Compound & Symmetry & System & Method & Remark & Result \\
\hline
RhZnTe & F-43m & +2.4% biaxial strain in the (110) plane & LAK & doubtful: the differences between the cells may be largely numerical noise or rounding & density of electronic states g(E) within roughly 0.2 eV on either side of the Fermi level 0.428 states/eV per atom \\
Hf2AlN & R-3m & - & PBEsol & - & density of electronic states g(E) within roughly 0.2 eV on either side of the Fermi level 0.336 states/eV per atom; ⟨v_F⟩ 4.985 10⁵ m/s \\
InV2Hf & P4/mmm & on the lattice of HfZr2In & PBEsol & - & density of electronic states g(E) within roughly 0.2 eV on either side of the Fermi level 1.468 states/eV per atom; spin polarization near E_F -4.80 %; Voigt–Reuss–Hill shear modulus 22.08 GPa; isotropic Young's modulus in the Voigt–Reuss–Hill (VRH) scheme 51.04 GPa; elastic modulus C11 35.91 GPa; elastic modulus C12 7.94 GPa \\
AlZn2O4 & I4/mmm & - & r2SCAN-L & - & density of electronic states g(E) within roughly 0.2 eV on either side of the Fermi level 0.744 states/eV per atom \\